First-principles data

When the third transition state in the aqueous cleavage of the Si-O bond of Si(OSiH3)F2-OSiH3 (a cluster model of SiO2) by F⁻ (3 further explicit waters, etchant at 1 mol/L, associative path; at this point: 3 H transfers) is calculated with B3LYP-D4/C-PCM, the Si-O distance (bond to the leaving group) is 1.827 Å and the magnitude of the imaginary frequency is 606 cm-1. When an unsupported nanowire of diameter 0.73 nm with its axis along [0001], made of Os (osmium) in #194 (13 atoms per repeat) is calculated with r2SCAN (remark: this method missed its lab check on elements' work functions; magnetic here, unlike the bulk, perhaps spuriously), the work function is 4.73 eV. When the MoHCl2⁻ + H dissociation channel of isolated MoH2Cl2⁻ is calculated with ωB97M-V//ωB97X-D3(BJ) (remark: not checked against measurements), the dissociation energy at 0 K is 2.49 eV. When a Zn atom (neighbours O at 1.92, 1.94 and 2.21 Å; H at 1.65 Å; nearest metal Zn at 2.93 Å; 1.65 Å from the defect) at an O vacancy holding one H (charge 0; as H on metal; the missing O was bonded to 1 In, 1 Ga and 1 Zn; nearest metals Zn at 1.9 Å, In at 2.2 Å, Ga at 2.9 Å, Zn at 3.3 Å and Zn at 3.7 Å) in amorphous In-Ga-Zn oxide (In:Ga:Zn = 1:3:2) is calculated with HSE06 on r2SCAN geometries (remark: a learned potential made the glass; this form is never the stable one in HSE06), the net s spin on the atom (in its PAW sphere) is 0.015 electrons, the net p spin on the atom (in its PAW sphere) is 0.015 electrons and the net d spin on the atom (in its PAW sphere) is 0.003 electrons.